First-principles data

C7H4BClF3KO in P21/c, No. 14; r2SCAN+rVV10 shifted to the HSE06 gap; onset of direct absorption at 1 per μm: 4.26 eV; theoretical onset above band gap: 0.05 eV; onset of direct absorption at 10 per μm: 4.73 eV; direct absorption at 589 nm: 0.00 per μm; efficiency of an ideal solar cell 0.5 μm thick by direct absorption: 0.0 %